## TaN(001)/a-Al2O3/TaN(001) MIM structure with 4.8 added oxygen atoms per nm², model's 2 Ta atoms bonded to six N and two Ta in the electrode in a stack
PBEsol on r²SCAN geometries results
remark: atoms' shifts narrowly missed their lab check; one small model of the interface; the stack has a lower, rebuilt form
mean initial-state Ta 4f binding-energy shift (relative to the mean line inside the electrode): -0.36 eV
lowest initial-state Ta 4f binding-energy shift (relative to the mean line inside the electrode): -0.36 eV
highest initial-state Ta 4f binding-energy shift (relative to the mean line inside the electrode): -0.35 eV